We ran r2SCAN+D3(BJ)-ATM on CaCdTe₄Zn₂ (space group No. 160) and found that its volume is 33.2 Å³ per atom.